InPd7Sb2(100) surface (I4/mmm), 8.0 Å thin film | DFT-r2SCAN | E_surf: 1.15 J/m²
W3Mo (I4/mmm), (100) surface, 6.7 Å film | DFT-HSE06 | calculated E_gap: 0.00 eV